Simulation summary

gaseous PdH(hfac)⁺, doublet, rearranged, cation of: (hexafluoroacetylacetonato)hydridopalladium / ωB97X-D3(BJ) / shortest Pd-H distance 2.985 Å / shortest Pd-O distance 2.093 Å